DFT results

initially bare amorphous InGaZnO4, then modified (added HCl: 7.7 per nm²), recoil ejection of GaCl from the surface, kick along the outward normal to the group GaCl as a whole with ligands that it shared with its neighbours, which has 3 Ga-O, 1 Ga-Cl and 1 Cl-Zn bonds to the surface and whose Ga lies 4.11 Å below the highest atom, 1.16 nm² cell at 0 K / r2SCAN (remark: a learned potential made the glass) / mean Bader charge on the bonded Cl neighbors before the kick: -0.61 e / mean Bader charge on the bonded O neighbors before the kick: -1.28 e / mean Bader charge on the bonded Zn neighbors before the kick: 1.32 e